Computed values

SevenNet-l3i5 (machine-learned potential) run on ScGaP2O8 [P-4] finished: heat of formation = -2.47 eV per atom